Crystal & Symmetry & Case & Method & Remark & Result \\
\hline
α-cristobalite SiO2(101) with a single-silanol density of 4.9 nm⁻² & - & band of the Si-O stretch of OH bonded to Si (mixed with the motion of the slab's own bonds; the lower in wavenumber of 2 such; one mode per cell) at the reacting site after the step O-H* + SiPh(OMe)3 → O-SiPh(OMe)2* + MeOH, in-plane cell area of 1.6 nm² & DFT-PBEsol & not checked against measurements; the product may have lower forms & IR intensity per cell with the field normal to the surface 110 km/mol \\
the gas-phase dissociative ionization e⁻ + RhCp(CO)(NCMe) → RhCp(NCMe) + CO⁺ + 2 e⁻ & - & NCMe: acetonitrile & PBE0-D3(BJ)//ωB97X-D3(BJ) & not checked against measurements & 0 K thermochemical limit for the reaction 16.24 eV \\
gaseous Cu(hfac)(vtms)⁻ & - & doublet, anion of: (hexafluoroacetylacetonato)(vinyltrimethylsilane)copper & ωB97X-D3(BJ) & - & zero point energy (ZPE) 6.009 eV \\
non-crystalline In–Ga–Zn oxide with [In]:[Ga]:[Zn] = 1:3:2 & - & Ga atom (bonded to 4 O; 3.72 Å from the defect) at an O vacancy holding one H (charge -1; as H on metal; the missing O was bonded to 2 In and 1 Ga; nearest metals Ga at 1.8 Å, In at 1.8 Å, In at 2.0 Å, Ga at 3.2 Å and Ga at 3.2 Å) & DFT-r2SCAN & such values missed their lab check; a learned potential made the glass; it may ionize in a larger cell; metals trap two of the electrons, and in HSE06 such forms are almost never as stable as charge +1 & ⁷¹Ga C_Q -14.1 MHz; quadrupolar asymmetry 0.67 \\
TiF(ads) → Ti(ads) + F(ads) on γ-TiAl(110) (Al-terminated) & - & - & harmonic transition-state theory on RPBE//rev-vdW-DF2 & may include the slab's own magnetism & log10 of the forward rate coefficient in s⁻¹ at 200 °C 0.2; log10 of the forward rate coefficient in s⁻¹ at 300 °C 2.3; log10 of the forward rate coefficient in s⁻¹ at 400 °C 3.7 \\
gaseous SiH(CF3) & - & name: hydrido(trifluoromethyl)silicon & ωB97M-V//ωB97X-D3(BJ) & - & Si 3p component of the MO emptied upon vertical ionization 50 %; Si 3s component of the MO emptied upon vertical ionization 23 %; F 2p component of the MO emptied upon vertical ionization 9 %; H 1s component of the MO emptied upon vertical ionization 6 %; C 2p component of the MO emptied upon vertical ionization 4 %; fraction of the orbital vacated by vertical ionization not spanned by the occupied free-atom shells 5 % \\
YCo2Si2 & I4/mmm & - & RPBE & not checked against measurements & ballistic conductance per unit area across the (001) plane 0.587 ×10¹⁵ S/m²; ballistic conductance per unit area across the (100) plane 0.469 ×10¹⁵ S/m²; ballistic conductance per unit area across the (110) plane 0.464 ×10¹⁵ S/m²; ballistic conductance per unit area across the (101) plane 0.495 ×10¹⁵ S/m²; ballistic conductance per unit area across the (111) plane 0.486 ×10¹⁵ S/m²; ⟨G/A⟩ in the ballistic limit, averaged over all plane normals 0.524 ×10¹⁵ S/m² \\
a shorted capacitor of wurtzite Al0.67Sc0.33N (0001) between Al(111) electrodes & - & 8 cation planes thick, ordered alloy with zigzag chains of the rarer cation, fcc Al strained to fit the film, abrupt single-domain model, with 2/3 N added for each outermost cation at its top interface, polarized away from the top interface & HSE06 band edges on the r²SCAN+rVV10 line-up & this method missed its lab check; an electrode reconstructed & electron barrier Φe at the interface with negative bound polarization charge 1.30 eV; electron Schottky barrier height with polarization pointing toward the interface 1.39 eV; hole Schottky barrier height with polarization pointing away from the interface 2.90 eV; hole Schottky barrier height with polarization pointing toward the interface 2.81 eV \\
gaseous Bi(vinyl)3⁻ & - & doublet, anion of: trivinylbismuth & ωB97X-D3(BJ) & the ion is at best metastable & shortest central atom–ligand distance d(Bi–C) 2.236 Å; largest Bi–C separation between centre and ligand 2.368 Å; minimum bond angle θ(C–Bi–C) 86 deg; largest C–Bi–C bond angle 127 deg \\
free-standing rock-salt (Fm-3m) AlN(110) slab with 10 cation layers & - & unpassivated & r²SCAN on r²SCAN+rVV10 geometries & not checked against measurements & surface energy per unit area (mean of both faces) 3.55 J m⁻²; excess energy over wurtzite bulk (P63mc) 839.7 meV per cation; energy of the crystal that it was cut from relative to the bulk wurtzite (P63mc) phase 331.0 meV per cation; absolute vacuum-level difference between the two surfaces 0.01 eV \\
alpha-Al2O3 & R-3c & Ta on Al's site, in its lowest form at each charge & DD-r²SCAN & the supercell may bias an open shell's anisotropy; not checked against measurements & dE_f/dε for biaxial strain in the (001) plane, tension positive, q = 0 -313 meV/%; dE_f/dε (uniaxial stress ∥ [100], tensile ε > 0, q = 0) -110 meV/% \\
the gas-phase dissociation BMe(NH3)⁺ → B(NH3)⁺ + CH3 & - & - & ωB97M-V//ωB97X-D3(BJ) & not checked against measurements & fragmentation energy at 0 K 3.69 eV \\
non-crystalline In–Ga–Zn oxide with [In]:[Ga]:[Zn] = 10:1:1 & - & O atom (bonded to 3 In; 3.98 Å from the defect) at an O vacancy (charge +2; the missing O was bonded to 4 In; nearest metals In at 2.1 Å, In at 2.3 Å, In at 2.7 Å, In at 2.9 Å and In at 3.2 Å) & LAK on r²SCAN geometries & such values missed their lab check; a learned potential made the glass & C_Q (e²qQ/h) of ¹⁷O 3.28 MHz \\
hydrogen-free a-SiOC containing 9 at.% carbon (Si42C10O64 cell) & - & one H2O molecule & transition-state theory on r²SCAN on r²SCAN+rVV10 geometries & not checked against measurements; the glass is a bond-switching model; may hold only below about 10^1 Pa; for the intact gas, which may also react with the glass; uncertain by an order of magnitude or more; a real film may be far more permeable; in some cells the gas only turns or shifts at the saddle, or the top is approximate, as no saddle converged & lg P at 25 °C (permeability P in mol/(m·s·Pa), dilute permeant, median over 5 cells) -19.7 \\
bare Ru(0001) surface & - & reaction Ru(PhEt)(Et-chd) → Ru(PhEt)* + Et-chd* (Ru(PhEt)(Et-chd) = (1-ethyl-1,4-cyclohexadiene)(ethylbenzene)ruthenium) at a full inhibitor layer of (dimethylamino)trimethylsilane (bound by SiMe3(NMe2) → SiC5H14N* + ½ H2; 1.9 per nm²), less one molecule per cell,, 1.57 nm² slab cell, gas phase at 10 Pa & transition-state theory on optB88-vdW//r²SCAN+rVV10 & not checked against measurements; from a constrained structure, not a true saddle; the inhibitors move aside, over an unknown barrier; with estimated vibrations & kB T² d ln k/dT for the reaction from the adsorbed state at 250 °C 0.65 eV; log10 of the forward rate constant from the adsorbed state (s⁻¹) at 250 °C 6.9; log kb (base 10, backward reaction, s⁻¹) at 250 °C 3.2; log10 of the forward rate per site in s⁻¹ at 250 °C, ignoring the reverse reaction 4.1 \\
reduced-density amorphous InGaZnO4 (ρ = 5.24 g cm⁻³) & - & O atom (bonded to 1 In, 1 Ga and 1 Zn; 3.38 Å from the defect) at interstitial H (charge -1; as H on metal; nearest metals In at 1.9 Å, In at 2.1 Å, Ga at 3.1 Å, Zn at 3.3 Å and Zn at 3.5 Å) & DFT-r2SCAN & not checked against measurements; a learned potential made the glass; usually not the lowest form at this charge; without the cell's charged background, about 0.2 eV higher per unit of positive charge; with the core hole its sign may differ & O 1s binding energy shift in the initial-state approximation, relative to the O mean in the pristine film -0.14 eV; initial-state chemical shift of the O 1s XPS binding energy from the same atom's defect-free value 0.09 eV \\